DFT results

Rh8Al5Ga3 in P1 by DFT-HSE06 (remark: doubtful: it includes the strain energy of another functional's geometry) => energy relative to the composition-weighted average of RhAl and RhGa in their P213 forms -0.471 meV/atom